First-principles data

Formula  System  Theory  Remark  Stable defect charge at E<sub>F</sub> − E<sub>V</sub> = 0, with E<sub>V</sub> that of GaN [e]  Stable charge state for the Fermi level at the GaN conduction band minimum [e]
an N vacancy with added F near the interface of SiO2 on the polar faces of GaN  3.9 Å into the GaN from interface 1, the Ga face, (0001), of GaN against SiO2  HISS  one site in one model; shallow levels aren't counted  2  0.00
a Si dangling bond (backed by three N) with As in place of the Si near the interface of Si3N4 on the polar faces of GaN  5.1 Å into the amorphous Si3N4 from interface 2, the N face, (000-1), of GaN against Si3N4  r2SCAN meta-GGA  one site in one model; shallow levels aren't counted  0.00  -1
C_N near the pseudomorphic Al<sub>0.25</sub>Ga<sub>0.75</sub>N/GaN(0001) heterointerface  3.6 Å into the Al0.25Ga0.75N from interface 1, the Ga face, (0001), of GaN against Al0.25Ga0.75N  HISS  one site in one model; shallow levels aren't counted  1  -1
H-decorated V_N near the interface between Al<sub>2</sub>O<sub>3</sub> and GaN(0001)  0.9 Å into the GaN from interface 2, the N face, (000-1), of GaN against Al2O3  HSE06 hybrid DFT  one site in one model; shallow levels aren't counted; the passivant doesn't stay bonded at the defect  4  0.00
a Ga vacancy with added 2 H near the interface of Al2SiO5 on GaN(0001)  3.5 Å into the GaN from interface 1, the Ga face, (0001), of GaN against Al2SiO5  HSE06 hybrid DFT  one site in one model; shallow levels aren't counted; includes a wider rearrangement of the stack  5  -1